RPBE at r2SCAN's lattice gives Li on Ga's site next to Mg on Ga's site in wurtzite GaN (P63mc) (charge -1, C1 but nearly Cs symmetry) a mean distance from Li to 2 N neighbours (for the defect's Li) of 1.973 Å.